| formula | symmetry | theory | remark | hole conductivity effective mass (directional harmonic mean) [m_e] |
|---|---|---|---|---|
| Ba4AsBr2Cl3 | Imm2, no. 44 | optB86b-vdW | doubtful | 0.863 |